First-principles data

| Crystal | Space group | System | Method | Conduction band minimum below the vacuum level [eV] |
|---|---|---|---|---|
| Sn2Ge3Se2Te3 | R3m | (11-20) surface, 8.3 Å film | hybrid DFT (HSE06) | 3.91 |